Simulation summary

Within r2SCAN, a Ga atom (bonded to 4 O; 2.39 Å from the defect) at interstitial H (charge -1; as H on metal; nearest metals Ga at 1.5 Å, Ga at 2.4 Å, Ga at 2.6 Å, Ga at 3.0 Å and Ga at 3.1 Å) in a-GaZnO (Ga:Zn = 5:1) (remark: such values missed their lab check; a learned potential made the glass; usually not the lowest form at this charge) is found to have a quadrupole coupling C_Q of ⁷¹Ga of -9.9 MHz and a field-gradient asymmetry η of 0.72.
A Ga atom (bonded to 4 O and 1 H; to 5 O without the defect; 1.98 Å from the defect) at an O vacancy holding two H (charge 0; as two H on metals; the missing O was bonded to 3 Ga; nearest metals Ga at 1.7 Å, Ga at 2.1 Å, Ga at 2.9 Å, Ga at 3.2 Å and Ga at 3.5 Å) in amorphous Ga2O3 was studied in LAK on r2SCAN geometries (remark: such values missed their lab check; a learned potential made the glass), where its quadrupole coupling C_Q of ⁷¹Ga equals 31.9 MHz.
A Ga atom (bonded to 4 O at 1.81 to 1.90 Å) (the higher in coupling of 2 such) in amorphous In-Ga-Zn-O (In:Ga:Zn = 1:4:1) (pristine, quenched model 5) was studied in r2SCAN (remark: such values missed their lab check; a learned potential made the glass), where its quadrupole coupling C_Q of ⁷¹Ga equals 16.9 MHz and its field-gradient asymmetry η equals 0.41.